PBE run on C2CrTi (#166), uniaxial [11-20] strain of +1% (remark: doubtful) finished: cell volume per atom = 9.2 Å^3/atom